| Formula | Space group | Theory | Remark | Mixing energy relative to PtPdNi2Ge4 and PtPdNi2Si4 in the Pm structure [meV/atom] |
|---|---|---|---|---|
| PtPdNi2SiGe3 | Pm | LDA | doubtful: it includes the strain energy of another functional's geometry | 5.695 |